Simulation summary

splitting of chemisorbed CH2N into adsorbed HCN and a hydrogen adatom on Al-terminated Al3Ta(110) was studied in harmonic transition-state theory on r2SCAN+rVV10//rev-vdW-DF2 (remark: the same calculation in rev-vdW-DF2 missed its lab check on barriers), where its log10 of the rate constant of the forward reaction in s⁻¹ at 200 °C equals -2.9, its log10 of the rate constant of the forward reaction in s⁻¹ at 300 °C equals -0.1 and its log10 of the rate constant of the forward reaction in s⁻¹ at 400 °C equals 1.9. Within r2SCAN-D4//ωB97X-D3(BJ), the gas-phase dissociative electron attachment e⁻ + Co(CO)(NO)(CNMe) → Co(CO)(NO)⁻ + CNMe (CNMe: methyl isocyanide) (remark: not checked against measurements) is found to have a 0 K thermochemical threshold energy of 0.44 eV. An O atom (bonded to 3 In and 1 Zn at 2.08 to 2.21 Å) in amorphous 4:1:1 indium-gallium-zinc oxide (quenched, defect-free, sample ID 3) was studied in r2SCAN (remark: such values missed their lab check; a learned potential made the glass), where its ¹⁷O quadrupole coupling constant (C_Q) equals 2.41 MHz and its asymmetry parameter η of the electric field gradient tensor equals 0.68. a free-standing (-101) film of 8 cation layers cut from monoclinic (P21/c) HfO2 (with 3 NH3 taken up on each face per 35 Å² cell) was studied in one-shot HSE06 on r2SCAN+rVV10 orbitals and geometries (remark: not checked against measurements; some molecules are loosely bound and turn easily; sensitive to the arrangement of H), where its change in ionization potential relative to the bare film (from the bulk VBM, averaged over both surfaces) equals -2.63 eV. Within r2SCAN ΔSCF, F on O's site next to Mg on Al's site in alpha-Al2O3 (R-3c) (charge 0, atom: Mg with 5 O at 1.93 to 2.07 Å and 1 F at 1.98 Å, part of the defect) (remark: such values missed their lab check, which had only other elements; the frozen core may make Mg's shifts 10 to 20% too large) is found to have a ΔEB(Mg 2p) relative to Mg_Al (q = -1) of 0.85 eV, an initial-state Mg 2p binding-energy shift with respect to the Mg_Al defect with charge -1 of 0.80 eV and a Mg 2p XPS shift due to final-state effects (referenced to magnesium substituting for aluminum in the -1 charge state) of 0.05 eV. Within detailed balance with unit sticking on RPBE//rev-vdW-DF2, AlCp adsorbed on Al/Sc-terminated Al3Sc(111) (remark: the same calculation in rev-vdW-DF2 missed its lab check on binding energies) is found to have a base-10 logarithm of the desorption rate constant in s⁻¹ at 200 °C of 3.5, a base-10 logarithm of the desorption rate constant in s⁻¹ at 300 °C of 5.6 and a base-10 logarithm of the desorption rate constant in s⁻¹ at 400 °C of 7.0. Fe_Al in ordered In0.125Al0.875N (Cm) (ordered-alloy cell, site 2a, N coordination number 4, mean interatomic distance to these N atoms 1.91 Å) was studied in r2SCAN, where its unpaired electron count at charge +2 equals 3, its unpaired electron count at charge +1 equals 4, its unpaired electron count at charge 0 equals 5, its unpaired electron count at charge -1 equals 4, its on-site magnetic moment of Fe in the +2 charge state, integrated over the PAW sphere equals 2.77 Bohr magnetons and its on-site magnetic moment of Fe in the +1 charge state, integrated over the PAW sphere equals 3.42 Bohr magnetons. Within r2SCAN+rVV10, an α-In2Se3-type monolayer of In2Se3 (uniform polarization reversal at fixed lattice, starting with the fourfold metal below and sixfold above, s is the path length over all atoms) (remark: not checked against measurements) is found to have a height of the middle anion above the metals' mean at s = 1.99 Å of 0.13 Å, a height of the middle anion above the metals' mean at s = 2.31 Å of 0.05 Å and a height of the middle anion above the metals' mean at s = 2.55 Å of 0.00 Å. gaseous RuH(cymene)(SiH3) (cymene: p-cymene) was studied in ωB97X-D3(BJ), where its electric dipole moment equals 3.24 D. The reaction [C2H5O]* + MoCl5 → Cl* + [C2H5O]MoCl4 at a full inhibitor layer of ethanol (bound by EtOH + OH* → C2H5O* + H2O; 3.4 per nm²), less one molecule per cell, on amorphous MoO3 with 4.1 OH per nm² (a model of molybdenum's native oxide) (1.46 nm² cell, gas at 10 Pa) was studied in transition-state theory on rev-vdW-DF2//r2SCAN+rVV10 (remark: not checked against measurements; in the adsorbed product the ligand only bridges to the surface; one patch of a glass that a learned potential made; with estimated vibrations), where its log10 of the net rate per site in s⁻¹ at 250 °C, ignoring competing reactions equals 2.7, its log10 of the net rate per site in s⁻¹ at 400 °C, ignoring competing reactions equals 1.8 and its log10 of the net rate per site in s⁻¹ at 550 °C, ignoring competing reactions equals 1.2. gaseous MgCl(NCO) (name: chloro(isocyanato)magnesium) was studied in binary-encounter-Bethe (BEB) theory on Hartree-Fock orbitals with an ωB97M-V threshold (remark: not checked against measurements), where its total ionization cross section at an incident electron energy of 12 eV equals 0.201 Å², its total ionization cross section at an incident electron energy of 15 eV equals 1.33 Å², its total ionization cross section at an incident electron energy of 20 eV equals 3.45 Å², its total ionization cross section at an incident electron energy of 30 eV equals 6.53 Å², its total ionization cross section at an incident electron energy of 50 eV equals 9.09 Å² and its total ionization cross section at an incident electron energy of 70 eV equals 9.68 Å². Within HSE06 ΔSCF on r2SCAN+rVV10 geometries, a surface Mg atom (bonded to 5 O, and to Cl of the adsorbate; 0.1 Å above the adsorbate-free surface's top heavy atom) beside intact adsorbed AlMe2Cl on bare MgO(100) (coverage 0.71 per nm²) (remark: its lab check passed, but had no case like this) is found to have a magnesium 2p3/2 core-electron binding energy shift (ΔCEBE) from the same level in the substrate of 0.67 eV. Within PBE0-D3(BJ)//ωB97X-D3(BJ), the gas-phase ion-pair formation e⁻ + TiCpCl2 → TiCpCl⁺ + Cl⁻ + e⁻ (remark: not checked against measurements) is found to have a 0 K thermochemical threshold energy of 7.63 eV. V_Ca in calcium disilicide (CaSi2) (R-3m) was studied in PBEsol + dilute-defect thermodynamics with r2SCAN vibrations (remark: the same calculation in r2SCAN missed its lab check on diffusion in compounds), where its lg cd at thermal equilibrium, 400 °C, stoichiometric material, cd per lattice site equals -7.6, its log10 of the equilibrium defect concentration per lattice site at 400 °C with 0.2 at.% excess Ca equals -17.5 and its log10 of the equilibrium defect concentration per lattice site at 400 °C with 0.2 at.% excess Si equals -4.0. Within PBEsol, the C54 TiSi2(001) / about 5 Å of melt-quenched TiN / C54 TiSi2(001) junction (the lowest in energy of 3 small samples, listed from the bottom up, close-packed rows parallel, with a the shortest axis and c the longest) (remark: the same calculation in r2SCAN missed its lab check; a learned potential made the glass; the film has reacted with the leads) is found to have a W_sep,rigid at the weakest cut of 3.96 J/m2, a rigid work of separation (between the lower TiSi2 and the TiN) of 4.08 J/m² and a rigid work of separation (between the TiN and the upper TiSi2) of 4.21 J/m². Within PBEsol, a coherent rutile TiO2/GeO2 multilayer with periodic (110) stacking (1 and 1 cation planes in turn, stress-free, space group Pmm2, the ideal rutile cell's axes a ≤ b) (remark: the same calculation in PBEsol on the r2SCAN+rVV10 structure missed its lab check) is found to have an electronic dielectric constant along a of 5.69, an ion-clamped dielectric constant along b of 5.69 and an ε∞ along c of 6.72. Within transition-state theory on HSE06-D3(BJ)//r2SCAN+rVV10 with a CCSD(T) cluster correction, the etch step (*Si)3Si(CH3) + HF(g) → (*Si)3SiF + CH4(g) (HF replacing CH3) on Si(111) surface with each topmost Si atom capped by a single CH3 (1.15 nm² surface cell) (remark: r2SCAN+rVV10 missed its lab check on barriers) is found to have a log base 10 of the number of barrier crossings per second per open site from the gas at 25 °C and 1 Torr of -33.8, a log base 10 of the number of barrier crossings per second per open site from the gas at 250 °C and 1 Torr of -18.0 and a log base 10 of the number of barrier crossings per second per open site from the gas at 600 °C and 1 Torr of -9.5. Within HSE06, C_O-V_O in ordered Hf0.5Zr0.5O2 (Pc) (polar orthorhombic phase, Hf and Zr in alternate (001) planes, charge +3, spin 1/2, on the O site with 1 Hf and 2 Zr at a mean 2.11 Å and the O site with 2 Hf and 1 Zr at a mean 2.11 Å, about C1 symmetry, nucleus: Zr with 7 O at 2.09 to 2.29 Å, 3.18 Å from the atom with the most spin) (remark: the isotropic part is numerically unsure by about 3 MHz; the isotropic part lacks core polarization) is found to have an isotropic hyperfine parameter a for zirconium-91 of -22.6 MHz. Within HISS, N_i in 4H-carborundum (total magnetic moment 1 μB for q = +2 and 0 μB for q = +1) (remark: this method missed its lab check) is found to have a transition level ε(2+/1+) measured from the VBM of 0.25 eV and a transition level ε(2+/1+) measured down from the CBM of 3.43 eV. an isolated slab with 8 metal-atom layers built from bulk antipolar Pbca ZrO2 in the (201) orientation (indexed with a = 10.1 Å, b = 5.3 Å, c = 5.1 Å, no adsorbates) was studied in one-shot HSE06 on r2SCAN+rVV10 orbitals and geometries (remark: not checked against measurements; the k-mesh can miss a band edge), where its average ionization potential of the two surfaces equals 6.80 eV, its electron affinity χ (two-surface average) equals 1.58 eV and its computed energy gap (counting any surface states) equals 5.22 eV. Within r2SCAN-D4//ωB97X-D3(BJ), the gas-phase dissociative electron attachment e⁻ + Ru(MeCp)(NH2) → Ru(MeCp)⁻ + NH2 (remark: not checked against measurements; a ground state's spin is unsure) is found to have a 0 K thermochemical threshold energy of 3.37 eV. gaseous Ta(NtBu)(NEtMe)3 (name: (tert-butylimido)tris(ethylmethylamido)tantalum (TBTEMT)) was studied in ωB97X-D3(BJ), where its Ta partial atomic charge (Hirshfeld) equals 0.66 e, its tert-butylimide ligand charge (Hirshfeld) equals -0.30 e, its least positive Hirshfeld charge on one ethylmethylamido ligand equals -0.14 e and its most positive Hirshfeld charge on one ethylmethylamido ligand equals -0.09 e. Within transition-state theory on r2SCAN+rVV10, one He atom in AlN with an amorphous structure (at the bottleneck found in one amorphous cell, encircled by 4 Al and 4 N atoms, centered 1.26 Å from the closest unperturbed network atom, He and Al making the closest contact at 2.00 Å) (remark: not checked against measurements; a learned potential made the glass; bonds of the glass change; uncertain by an order of magnitude or more; a real film may be far more permeable) is found to have a log10 permeability coefficient (mol m⁻¹ s⁻¹ Pa⁻¹) for that cell at 25 °C, dilute gas of -59.6, a log10 permeability coefficient (mol m⁻¹ s⁻¹ Pa⁻¹) for that cell at 200 °C, dilute gas of -42.5 and a log10 permeability coefficient (mol m⁻¹ s⁻¹ Pa⁻¹) for that cell at 400 °C, dilute gas of -33.9. the product complex of the gas-phase reaction CH3C(O)OH + Si(OCH3)(OSiH3)3 → Si(OH)(OSiH3)3 + CH3OC(CH3)O (singlet; second reactant: a molecular model of a methoxy group; surface modeled: silica) was studied in PW6B95-D3(BJ)//ωB97X-D3(BJ) (remark: not checked against measurements), where its relative enthalpy at 298 K (vs. separated reactants) equals -52.0 kJ mol⁻¹. Within r2SCAN-D4//ωB97X-D3(BJ), the gas-phase dissociative ionization e⁻ + 2-C5F8 → C2F5⁺ + CF3CC + 2 e⁻ (parent molecule: octafluoro-2-pentyne) is found to have a 0 K thermochemical threshold energy of 14.28 eV. Within rev-vdW-DF2, SiH3SiH2(ads) on (Co,Si)-terminated CoSi(100) (Si precoverage = 12.8 atoms/nm²) (surface cell area 1.17 nm²) (remark: this method missed its lab check on clean surfaces) is found to have a formation energy ΔEf with respect to gaseous SiH4 and H2 of -0.61 eV and a change in adsorption energy relative to the clean surface (positive = weaker binding) of 1.82 eV. wurtzite AlN with Mg on 4.17% of the cation sites and O on 4.17% of the anion sites (stress-free, one quasi-random Al46Mg2N46O2 cell) was studied in r2SCAN+rVV10, where its effective coordination number (ECN) of Al equals 4.0, its average length of bonds to Al equals 1.887 Å, its effective coordination number (ECN) of Mg equals 4.0, its average length of bonds to Mg equals 2.020 Å, its effective coordination number (ECN) of N equals 4.0 and its average length of bonds to N equals 1.889 Å. Within r2SCAN on r2SCAN+rVV10 geometries, a Cl atom (bonded to Al; one of 3 alike) of intact adsorbed AlCl3 on (101) surface of α-cristobalite SiO2 with Si-CH3 groups at a coverage of 4.9 nm⁻² (areal coverage of 0.61 per square nanometer) is found to have a Bader charge on Cl in the ground state of -0.80 e, an atoms-in-molecules (AIM) charge on Cl with the core vacancy present and its charge counted of 0.02 e, a screening electrons gained by the adsorbate with the core hole (Bader count, which overstates charge transfer) of 0.10 and a difference between the highest and lowest initial-state Cl 2p3/2 shifts of like atoms of 0.12 eV. The reaction C2H3O2* + H2O → AcOH + OH* at a full inhibitor layer of acetic acid (bound by AcOH + OH* → C2H3O2* + H2O; 4.1 per nm²) on amorphous TiO2 with 4.1 OH per nm² (1.46 nm² cell) was studied in rev-vdW-DF2//r2SCAN+rVV10 (remark: r2SCAN+rVV10 missed its lab check on layers' densities and losses; one patch of a glass that a learned potential made), where its apparent activation energy relative to the separated reactants equals -0.67 eV, its reaction energy before product desorption, relative to the separated reactants equals -0.71 eV, its overall reaction energy, separated reactants to separated products equals 0.46 eV and its desorption energy of the gaseous by-product equals 1.17 eV. Within r2SCAN on r2SCAN+rVV10 geometries, a C atom (bonded to 3 H and C) of intact adsorbed SiMe3(OEt) on pristine ruthenium (0001) substrate (areal coverage of 0.99 per square nanometer) (remark: at best metastable, as a reacted form is lower) is found to have a Bader charge on C in the ground state of -0.01 e, an atoms-in-molecules (AIM) charge on C with the core vacancy present and its charge counted of -1.13 e and a screening electrons gained by the adsorbate with the core hole (Bader count, which overstates charge transfer) of 0.37. Within r2SCAN+rVV10//rev-vdW-DF2, a (0001)-oriented surface of Ni2Al3 (P-3m1) (outer planes as cut: Al/Al/Ni/Al at depths of 0.0/1.4/2.5/3.2 Å, axes: 4.0 × 4.0 × 4.9 Å) (remark: not checked against measurements) is found to have an E_surf (at mid-range chemical potentials) of 2.43 J/m2. An O atom (bonded to 3 In and 1 Ga; 2.54 Å from the defect) at an O vacancy holding two H (charge 0; as two H on metals; the missing O was bonded to 4 In; nearest metals In at 1.9 Å, In at 2.2 Å, In at 2.4 Å, In at 2.4 Å and Ga at 3.4 Å) in amorphous In-Ga-Zn oxide (In:Ga:Zn = 3:1:2) was studied in r2SCAN (remark: not checked against measurements; a learned potential made the glass; with the core hole its sign may differ), where its O 1s binding energy shift in the initial-state approximation, relative to the O mean in the pristine film equals 0.78 eV and its initial-state chemical shift of the O 1s XPS binding energy from the same atom's defect-free value equals 0.17 eV.